monoclinic C (C2/m), neutral interstitial hydrogen, 36-atom host supercell
functional: rev-vdW-DF2
maximum host-atom displacement Δr_max: 0.081 angstrom

hexagonal WP (P-6m2), neutral native phosphorus interstitial, 36-atom host supercell
functional: DFT-PBEsol
maximum host-atom displacement Δr_max: 0.344 angstrom

monoclinic ScGa2AlO6 (Cm), neutral interstitial lithium, 30-atom host supercell
functional: DFT-PBEsol
maximum host-atom displacement Δr_max: 0.309 angstrom

monoclinic LiAgSe (P2_1), neutral native lithium interstitial, 24-atom host supercell
functional: DFT-PBEsol
maximum host-atom displacement Δr_max: 1.192 angstrom